{"compound": "SnGeSi2O8", "space_group": "P1", "method": "PBEsol+D3", "remark": "doubtful", "directional harmonic mean hole mass ⟨1/mh*⟩⁻¹ [m_e]": 4.133}
{"compound": "wurtzite zinc selenide(10-10) slab", "space_group": "P6_3mc", "system": "3.5 Å slab", "method": "MACE-MPA-0 (machine-learned potential)", "surface energy σ [J m⁻²]": 0.21, "measured": "ZnSe (F-43m): surface energy = 0.6 J/m² ((110) face, fracture energy, fracture experiments)"}